First-principles data

We ran ωB97M-V//r²SCAN+rVV10 on bis(cyclopentadienyl)ruthenium adsorbed on a full inhibitor layer of butylphosphonic acid (bound by BuPO3H2 + OH* → PC4H10O3* + H2O; 3.4 per nm²), less one molecule per cell, on a-SiO2 (4.1 OH/nm²) (slab cell with a surface area of 1.45 nm²) (remark: not checked against measurements; one patch of a glass that a learned potential made; the slab has a lower form) and found that its energy of molecular adsorption, with negative values meaning bound is -1.05 eV.